| Crystal | Space group | Functional | Result |
|---|---|---|---|
| rhombohedral LuO2Rb | R-3m | PBEsol0 | calculated minimum direct band gap 5.905 eV |
| Cu2ZnPbS2Se2 | P1 | DFT-r2SCAN | density 5.806 g/cc; mean NN distance 2.362 angstrom; length of lattice vector a 5.614 angstrom; cell parameter along the b axis 5.631 angstrom; lattice constant c 6.880 angstrom; average distance from the Pb site to its 4 nearest neighbors 2.660 angstrom |